{"formula": "H2 adsorbed on Rh(111) with an O precoverage of 9.9 nm⁻²", "case": "cell cross-section 1.01 nm^2", "xc": "RPBE//rev-vdW-DF2", "remark": "the same calculation in rev-vdW-DF2 missed its lab check on clean surfaces; it may split as it lands; the search may have missed a lower arrangement of the layer; it binds differently on the clean surface", "change in adsorption energy relative to the clean surface (positive = weaker binding) [eV]": 0.24}
{"formula": "substrate-free HfO2 film 8 cation layers thick, cut parallel to the (001) plane of the monoclinic P21/c crystal", "case": "double-sided H2O adsorption, 2 per side per 26 Å² cell", "xc": "r2SCAN+rVV10", "remark": "not checked against measurements", "average bond length d_avg between surface OH and its 2 coordinating cations [Å]": 2.17, "mean Bader charge q_B of surface OH species shared by 2 metal centres [e]": -0.70, "⟨M–H2O⟩ bond length for surface H2O on 1 metal center [Å]": 2.33, "average Bader charge per surface H2O with 1 cation neighbor [e]": 0.02}
{"formula": "Y2Ni12P7", "sg": "P-6", "case": "after r2SCAN structural relaxation", "xc": "LAK", "⟨v_F⟩ [×10⁵ m/s]": 2.18}
{"formula": "non-crystalline In-Zn oxide of metal composition In:Zn = 1:5", "case": "O atom (bonded to 1 In and 3 Zn; 3.33 Å from the defect) at an O vacancy (charge 0; the missing O was bonded to 4 Zn; nearest metals Zn at 1.4 Å, Zn at 1.7 Å, Zn at 2.1 Å, Zn at 2.5 Å and Zn at 3.6 Å)", "xc": "r²SCAN", "remark": "such values missed their lab check; a learned potential made the glass", "¹⁷O QCC (C_Q) [MHz]": 1.83, "asymmetry parameter of the nuclear quadrupole interaction": 0.37}